Simulation summary

a Si vacancy plus 3 H atoms near the interface of Si<sub>2</sub>N<sub>2</sub>O on an Si(001) substrate (3.5 angstroms inside the silicon from interface 1) was studied in HSE06 (remark: one site in one model; a nearby site is lower; a lower state of another sort isn't counted; a broken-symmetry spin state; an unsure charge correction; not checked against measurements), where its binding energy (positive if bound) relative to 3 free H atoms (charge +2 before and after) equals 11.54 eV and its binding energy (positive if bound) relative to 3 free H atoms (charge -1 before and after) equals 9.65 eV.